DFT results

1. ordered SrSe0.25Te0.75 [Cmmm, no. 65]: DFT-PBEsol ΘD (elastic) 221.5 K
2. dhcp Al: DFT (LDA) softest optical mode frequency at q = 0 (negative if unstable) 82.05 cm⁻¹
3. Mg2Pd2Ga3 [C2/m], on the lattice of Mg2Ni2Ga3: DFT-r2SCAN average nearest-neighbor distance 2.493 Å, average Pd-site bond length (10 nearest neighbors) 2.614 Å
4. La2Zr2O7 [C2/m], +3% biaxial strain in the (001) plane: DFT-PBEsol E_strain 14.32 meV/atom, average in-plane stress (tensile positive) 4.263 GPa
5. Sn2GePb5 [Amm2]: rev-vdW-DF2 density of electronic states g(E) within roughly 0.2 eV on either side of the Fermi level 0.238 states/eV per atom
6. cesium scandium iodide (Cs2ScI5) [P4/mmm, no. 123]: DFT-HSE06 calculated energy band gap 3.07 eV
7. calcium manganese chromium fluoride (Ca2MnCrF10) [P-1, no. 2], at p = 6 GPa: DFT-HSE06 a 4.967 Å, lattice parameter b 5.460 Å, lattice constant c 7.471 Å, volumetric mass density 3.551 g/cm³, average nearest-neighbor distance 1.911 Å, average Mn-site bond length (6 nearest neighbors) 1.917 Å
8. Pb3HgTe4 [P4/mmm]: DFT (LDA) E_f -0.26 eV/atom
9. Pt3AgZn2 intermetallic [P4/mmm, no. 123]: PET-OMAD-S (machine-learned potential) bulk modulus B0 181 GPa
10. Fe6CoPt2Ni [P4mm], at 5 GPa: DFT-r2SCAN ΔV/V0 -2.312 %
11. CeRhIn intermetallic [P-62m, no. 189], ε_biax = +1.5% in the (0001) plane: DFT-r2SCAN density of electronic states g(E) within roughly 0.2 eV on either side of the Fermi level 1.275 states/eV per atom, E_strain 2.949 meV/atom, average in-plane stress (tensile positive) 1.665 GPa
12. strontium gallium arsenide (Sr3Ga2As4) [C2/c, no. 15], ε_biax = -1.6% in the (100) plane: DFT-HSE06 calculated energy band gap 1.38 eV
13. potassium cerium fluoride (K2CeF6) [P-62m, no. 189]: DFT-PBEsol bulk modulus B0 47 GPa
14. Li2HPS4 [P1, no. 1], -2% uniaxial deformation along [100]: DFT-PBEsol cell volume per atom 18.0 A^3/atom
15. Ca2Ag3Ga intermetallic [R-3m, no. 166]: DFT-HSE06 density of electronic states g(E) within roughly 0.2 eV on either side of the Fermi level 0.470 states/eV per atom
16. MoCoPt2 [Pmm2], spins up-down-up-down: WC density of electronic states g(E) within roughly 0.4 eV on either side of the Fermi level 1.066 states/eV per atom, highest spin moment of any atom 1.648 μB, ΔE with respect to the parallel-spin start 29.20 meV per Co atom